DFT results

Q: What does mTASK give for a nanosheet of Hf5S8Se2 (space group C2/m) (1 ML)?
A: The electron affinity is 4.47 eV.

Task: estimate the GGA-PBEsol result for intermetallic VRh4Pt4 (space group I4/mmm).
Answer: density of states within about 0.2 eV of the Fermi level 0.862 states/eV per atom

Q: What does GGA-PBEsol give for a neutral Ni-on-Mg antisite in MgNi3B (space group Pm-3m) (35-atom cell) (remark: doubtful: the average over energy may be far from the value at the Fermi level itself, and can even change the other way)?
A: The density of states within about 0.4 eV of the Fermi level is 0.657 states/eV per atom.

Q: What does OFR2 give for europium on the gadolinium site (EuGd) in gadolinium copper oxide (GdCuO2) (space group P63/mmc) (1/8 substitution)?
A: The net spin moment of the cell is 55 μB and the largest spin moment on one atom is 6.631 μB.

Q: What does r²SCAN give for the (100) surface of YTe2 (space group P4/nmm) (6.6 Å film)?
A: The theoretical band gap is 0.00 eV.

Q: What does HSE give for the intermetallic ScRu4Sn3 (1 0 0) surface (space group I4/mmm) (4.5 Å thin film) (remark: doubtful: it includes the strain energy of another functional's geometry)?
A: The surface energy is 1.90 J/m².

Task: estimate the GGA-PBEsol result for a neutral Cu interstitial in Rb2CdCl2Br2 (space group I4/mmm) (35-atom cell) (remark: doubtful).
Answer: net spin moment of the cell 0.467 μB and largest spin moment on one atom 0.038 μB

Q: What does HSE give for a (1 1 0)-oriented surface of tantalum manganese silicide (TaMn2Si) (space group Fm-3m) (8.2 Å thin film) (remark: doubtful: it includes the strain energy of another functional's geometry)?
A: The surface energy is 1.39 J/m².

In experiments on Cs2O (R-3m), the electron affinity is 0.6 eV.
Task: estimate the LDA result for the anti-CdCl2-type Cs2O (11-20) surface (8.3 Å thin film).
Answer: electron affinity 1.68 eV

Task: estimate the HSE result for a neutral As vacancy (site 4 of 4) in RbCdGeAs2 (space group P-1) (40-atom cell).
Answer: theoretical widest gap near the Fermi level 0.603 eV and theoretical gap between filled and empty levels 0.000 eV

Q: What does r²SCAN give for Sn2Pb2S3Se (space group R-3m)?
A: The volume is 26.3 Å³ per atom.

Task: estimate the HSE12 result for Sc4Ir3Ni (space group I4/mmm).
Answer: density of states within about 0.4 eV of the Fermi level 0.279 states/eV per atom